Calculated properties

CaCN2(01-12) [R-3m] covered by TmMg(110) [Pm-3m] was studied in r2SCAN+rVV10, where its d_min (film–substrate) equals 2.32 Å and its interface dipole equals 2.03 eV. Within r2SCAN+rVV10, P42/mnm IrO2(110) on Fm-3m Au(100), fit 3 is found to have a separation work of 1.71 J/m2, a d_min (film–substrate) of 2.18 Å and a contact potential difference of 0.862 eV. Within r2SCAN, a Mg3Se2S(310) slab (space group Cmc2_1) is found to have a surface energy γ of 0.54 J/m2. InGaO3(10-12) [P6_3/mmc] covered by BP(110) [F-43m] was studied in r2SCAN+rVV10, where its separation work equals 2.83 J/m2, its d_min (film–substrate) equals 1.50 Å and its interface dipole equals -0.216 eV. Fm-3m LaN(100) on I4/mmm BaO2(001) was studied in r2SCAN+rVV10 with HSE06 band edges, where its band offset VBM(LaN) − VBM(BaO2) equals 2.20 eV and its band offset CBM(LaN) − CBM(BaO2) equals -1.01 eV. Within r2SCAN+rVV10, RbLuO2(10-11) [R-3m] covered by Ni3Sn4(100) [C2/m] (remark: this method failed a lab check: work of separation) is found to have a separation work of 1.31 J/m2. Within r2SCAN+rVV10, Sb2Te2Se(0001) [R-3m] covered by Ba2ZnBi2(110) [Ibam] is found to have a separation work of 0.408 J/m2, a d_min (film–substrate) of 3.38 Å and an interface dipole of -1.45 eV. Within r2SCAN+rVV10 with HSE06 band edges, P63/mmc PdTe(10-10) on Pnma GeSe(100) (remark: this method failed a lab check: a barrier's change between two metals on one substrate) is found to have an electron barrier height of 1.06 eV and a hole barrier height of 0.274 eV.